Calculated properties

Q: What does DFT-PBE give for monoclinic ZrHf₅N₆ (#12)?
A: The ΔEf is -1.76 eV atom⁻¹.

Task: estimate the DFT-PBEsol result for rhombohedral TiHfCN (#160) (remark: doubtful: it includes the strain energy of another functional's geometry).
Answer: ΔEf -1.59 eV atom⁻¹

Task: estimate the DFT-PBE result for Mg6P2SbAs (C2/m).
Answer: ΔEf -0.39 eV atom⁻¹

Task: estimate the BLYP result for trigonal MgCdSSe (#156) (remark: doubtful: it includes the strain energy of another functional's geometry).
Answer: ΔEf -1.09 eV atom⁻¹

Q: What does PET-OMat-S (machine-learned potential) give for tetragonal Ru₂CoCuAl₈ (#123)?
A: The ΔEf is -0.40 eV atom⁻¹.

Task: estimate the DFT-PBE result for orthorhombic Cs₂PdHgI₅Cl (#42).
Answer: ΔEf -0.97 eV atom⁻¹

Task: estimate the DFT (LDA) result for rhombohedral SnPt₂Se₆ (#148) (remark: doubtful: it includes the strain energy of another functional's geometry).
Answer: ΔEf -0.39 eV atom⁻¹

Q: What does MACE-MPA-0 (machine-learned potential) give for L10 PtZn (#123)?
A: The ΔEf is -0.57 eV atom⁻¹.

Q: What does rSCAN give for monoclinic Zr₃GeO₈ (#10) (remark: doubtful: it includes the strain energy of another functional's geometry)?
A: The ΔEf is -3.23 eV atom⁻¹.

Task: estimate the PET-OMat-S (machine-learned potential) result for InAlN2 (Pna21).
Answer: ΔEf -0.70 eV atom⁻¹

Task: estimate the DFT-PBEsol result for cubic NaTlGeF₆ (#216).
Answer: ΔEf -2.46 eV atom⁻¹

Q: What does AM05 give for cubic VMo₃Co₄Si₄ (#215) (remark: doubtful: it includes the strain energy of another functional's geometry)?
A: The ΔEf is -0.34 eV atom⁻¹.

Task: estimate the DFT-r2SCAN result for zincblende Sn₀.₅Ge₀.₅ (remark: doubtful: it includes the strain energy of another functional's geometry).
Answer: ΔEf 0.04 eV atom⁻¹

Task: estimate the PBE+D4 result for In5GaAsP2Sb3 (Pm) (remark: doubtful: it includes the strain energy of another functional's geometry).
Answer: ΔEf -0.06 eV atom⁻¹

Q: What does PET-OMat-S+D3(BJ) (machine-learned potential) give for monoclinic Co₂SbAsS₂ (#4)?
A: The ΔEf is -0.52 eV atom⁻¹.

Task: estimate the DFT-PBEsol result for trigonal HfSiC₂ (#156).
Answer: ΔEf -0.09 eV atom⁻¹

Task: estimate the DFT-PBEsol result for cubic MgZrRuGa (#216).
Answer: ΔEf -0.32 eV atom⁻¹

Task: estimate the PET-OMat-S (machine-learned potential) result for cubic RuPt₃ (#221).
Answer: ΔEf 0.07 eV atom⁻¹

Task: estimate the PET-MAD-S 1.6 (machine-learned potential) result for TiMoSi2 (Pmn21) (remark: doubtful: it relaxed to a cell whose proportions differ from the given one's by over 8%).
Answer: ΔEf -0.54 eV atom⁻¹

Task: estimate the revPBE result for monoclinic Y₂Sc₄InGaN₈ (#6) (remark: doubtful: it includes the strain energy of another functional's geometry).
Answer: ΔEf -1.13 eV atom⁻¹

Q: What does DFT-PBEsol give for ZrS2 (P21/c)?
A: The ΔEf is -1.58 eV atom⁻¹.
When ZrS2 (P-3m1) is measured, the formation enthalpy is -135.3 kcal/mol, or -1.956 eV/atom (298 K).

Q: What does MACE-MPA-0 (machine-learned potential) give for orthorhombic ZrTiGe₂O₈ (#71)?
A: The ΔEf is -2.51 eV atom⁻¹.

Q: What does DFT-PBEsol give for hexagonal BaAgBi (#194)?
A: The ΔEf is -0.67 eV atom⁻¹.

Task: estimate the MACE-MPA-0+D3(BJ) (machine-learned potential) result for orthorhombic AgGaBr₄ (#63).
Answer: ΔEf -0.89 eV atom⁻¹

Task: estimate the SCAN result for orthorhombic CoNi₄AlSi₄ (#65) (remark: doubtful: it includes the strain energy of another functional's geometry).
Answer: ΔEf -0.44 eV atom⁻¹

Q: What does PET-OMAD-S (machine-learned potential) give for orthorhombic Cd₃SSeTe (#44)?
A: The ΔEf is -0.50 eV atom⁻¹.

Task: estimate the PBE+D3(BJ) result for a 2D sheet of rhombohedral TiZrPTe₂ (#160) (1 layer).
Answer: ΔEf -0.96 eV atom⁻¹

Task: estimate the MACE-MPA-0 (machine-learned potential) result for monoclinic Na₂RuO₃ (#12).
Answer: ΔEf -1.44 eV atom⁻¹

Q: What does MACE-MPA-0 (machine-learned potential) give for delafossite copper scandium oxide (#166)?
A: The ΔEf is -2.51 eV atom⁻¹.

Task: estimate the PET-OMat-S (machine-learned potential) result for rhombohedral GeSn₂N₄ (#160).
Answer: ΔEf 0.17 eV atom⁻¹

Q: What does PET-OMat-S (machine-learned potential) give for NbSnSeS3 (Pm) (remark: doubtful: it includes the strain energy of another functional's geometry)?
A: The ΔEf is -0.58 eV atom⁻¹.

Task: estimate the revTPSS result for tetragonal Fe₂Co₃Ni₃ (#115) (remark: doubtful: it includes the strain energy of another functional's geometry).
Answer: ΔEf -0.04 eV atom⁻¹